Computed values

CdHOBr in P63mc, +3% biaxial strain in the (0001) plane
functional: vdW-DF2
E(ε) − E(0): 7.596 meV per atom
mean in-plane stress σ∥ (positive = tensile): 2.224 GPa

Ba2SrNa in Pmmm, on the lattice of Ba2SrCa
functional: GGA-PBEsol
electron-phonon coupling constant λ: 0.299
electronic mean free path ℓ at 300 K: 6.319 nm

In2S2Te in I4_1md
functional: GGA-PBEsol
bulk modulus B0: 17 GPa

Ga2NSb in Pmc2_1, at 6 GPa
functional: r²SCAN
longest N–X distance (X = first-shell neighbor): 2.037 Å
relative volume variation: -5.724 %